Computed values

Within r²SCAN+rVV10, the reaction Ge-S + H2S → Ge-SH + H-S of one molecule with one Ge-S bond in amorphous GeS2 (at one 2.22 Å bond picked as typical, with the attacked Ge bonded to 4 S, and the leaving S to 2 Ge at an angle of 106° to the bond, at the transition state) (remark: a learned potential made the glass) is found to have an imaginary wavenumber with the rest of the glass held still of 638 cm-1, a distance from the attacked Ge to the leaving S of 2.69 Å, a distance from the attacked Ge to the molecule's S of 2.41 Å, a distance from the molecule's S to the transferred H of 1.56 Å and a distance from the leaving S to the transferred H of 1.71 Å. The band of the Si-O stretch of OH bonded to Hf and Si (mixed with the torsion of OH bonded to Si; 2 modes per cell) at the reacting site before the step Hf-O-H* + SiCl4 → Hf-O-SiCl3* + HCl (earlier: HfCl4 binds at O-H and loses Cl as HCl, then H2O replaces the grafted group's Cl with OH, releasing HCl (three times)) on α-cristobalite SiO2(101) with 4.9 single silanols per nm² (1.6 nm² cell) was studied in GGA-PBEsol (remark: not checked against measurements), where its infrared intensity (per cell, field normal to the surface) equals 55 km/mol. The reaction Zr(NMe2)4 → Zr(NMe2)3* + NMe2* (dissociative adsorption) on bare α-Al2O3(0001) (1.37 nm² surface cell) was studied in r²SCAN+rVV10 (remark: not checked against measurements), where its adsorption energy before reaction (negative if bound) equals -6.50 eV and its reaction energy (from the separated reactants to the product, at the best site found) equals -6.18 eV. As_Ga at the Ga core of the 30° Shockley partial dislocation in cubic gallium phosphide (GaP) (F-43m, no. 216) (Burgers vector 1/6⟨112⟩, line along ⟨110⟩, glide plane (111), core structure: glide set, with its core atoms paired along the line, one defect per 15.4 Å of line) was studied in HSE06 on r²SCAN geometries (remark: the same calculation in r2SCAN missed its lab check in Si), where its binding energy to the dislocation (positive if they attract, charge 0) equals 1.26 eV. An O atom (bonded to 1 In and 2 Ga; 2.94 Å from the defect) at interstitial H (charge -1; as a hydroxyl; nearest metals Zn at 2.4 Å, Ga at 2.6 Å, In at 2.7 Å, In at 2.8 Å and Ga at 3.0 Å) in amorphous In-Ga-Zn oxide (In:Ga:Zn = 2:3:1) was studied in r²SCAN (remark: such values missed their lab check; a learned potential made the glass; it may ionize in a larger cell; metals trap two of the electrons, and in HSE06 such forms are almost never as stable as charge +1), where its quadrupole coupling C_Q of ¹⁷O equals 6.33 MHz and its field-gradient asymmetry η equals 0.25. an isolated Co adatom on Ta(110) with 25% Au in the top layer was studied in transition-state theory on PBEsol with r²SCAN+rVV10's prefactor (remark: not checked against measurements; the added element's arrangement is assumed; the prefactor is assumed, and may be tenfold off), where its rate per path of exchange with a surface atom (25 °C) equals 0.038 s⁻¹, its rate per path of exchange with a surface atom (100 °C) equals 25 s⁻¹, its rate per path of exchange with a surface atom (250 °C) equals 40000 s⁻¹ and its rate per path of exchange with a surface atom (400 °C) equals 2.4e+06 s⁻¹. Within LAK on r²SCAN geometries, the O atom (of those within 4 Å) whose 1s level changes most at interstitial H (charge -1) in a-InGaZnO4 (cooling rate 3 K/ps) (remark: such values missed their lab check; a learned potential made the glass; most sites include a lasting rearrangement of the glass; most sites probably have a lower form) is found to have a size of the quadrupole coupling C_Q of ¹⁷O (mean over 31 sites) of 3.61 MHz, a size of the quadrupole coupling C_Q of ¹⁷O (lowest of 31 sites) of 1.86 MHz, a size of the quadrupole coupling C_Q of ¹⁷O (highest of 31 sites) of 5.55 MHz and a scatter (1σ) of the size of the quadrupole coupling C_Q of ¹⁷O (over 31 sites) of 1.05 MHz. Within r²SCAN+rVV10, one adsorbed Zr atom on an Rh(100) substrate (remark: the program warned about an electronic state) is found to have a distance to the nearest Rh atom (at the easiest hop's saddle) of 2.29 Å, a height above the clean surface's outermost atom (at the easiest hop's saddle) of 1.81 Å, a Bader charge (at the easiest hop's saddle) of 1.33 e and a magnitude of its Hirshfeld spin moment (at the easiest hop's saddle) of 0.00 μB.